Simulation summary

InB3N2P2 in Pm, No. 6 by r²SCAN => volume 15.5 Å^3/atom
Mn3Ga in Pm-3m, No. 221 by revTPSS => volume 11.7 Å^3/atom
Ti2V4MoWSi4 in Cm, No. 8 by AM05 => calculated band-gap energy 0.00 eV
α-O, started as C2/c by rVV10 => density ρ 1.574 g/cm^3, cell angle beta (conventional cell) 113.2 °, shortest interatomic distance involving O 1.228 angstrom [measured: density 1538 kg/m³ (α)]
rhombohedral AgBiSe2 in R-3m, No. 166, at 6 GPa by WC => optical transition energy (median) 2.197 eV
Li3NpSe4 in Fmmm, No. 69 by GGA-PBEsol => vt (polycrystal) 1.941 km s⁻¹, θD^el 235.1 K
Rb4RuO4 in C2/m, No. 12, on the lattice of Cs4RuO4 by HSE => calculated band-gap energy 1.95 eV
ZrW2 in P63/mmc, No. 194, on the lattice of TiW2 by HSE => elastic constant C33 455.3 GPa, elastic constant C44 92.41 GPa, Poisson's ratio (Hill) 0.336, longitudinal wave velocity of the polycrystalline aggregate 5.522 km s⁻¹, vt (polycrystal) 2.746 km s⁻¹, θD^el 356.5 K